Q: What does ωB97M-V/SMD//B3LYP-D4 with no outer waters give for the aqueous speciation reaction [Si(OH)4] + C6H5NO2 = [Si(C6H4NO2)(OH)3] + H2O (ligand, in any protonation state: picolinate) (remark: not checked against measurements, and ωB97M-V/SMD's mean absolute error on binding constants is 8.1 log units)?
A: The log Keq at 25 °C is -3.9 and the standard-state reaction Gibbs free energy (25 °C) is 22.0 kJ mol⁻¹.